DFT-PBEsol predicts that Co5Pd [P4/mmm] has a wavenumber of the lowest-lying optical phonon at the Brillouin zone centre (negative if imaginary) of 105.8 cm^-1.
MACE-MPA-0 (machine-learned potential) gives CaNbO4 [P-1] a wavenumber of the lowest-lying optical phonon at the Brillouin zone centre (negative if imaginary) of 74.30 cm^-1.
DFT-PBEsol predicts that CaPtZnAl2 [I4mm] has a wavenumber of the lowest-lying optical phonon at the Brillouin zone centre (negative if imaginary) of 98.89 cm^-1.
DFT-PBEsol predicts that HfRh2Al5 [I4/mmm] has a wavenumber of the lowest-lying optical phonon at the Brillouin zone centre (negative if imaginary) of 115.3 cm^-1.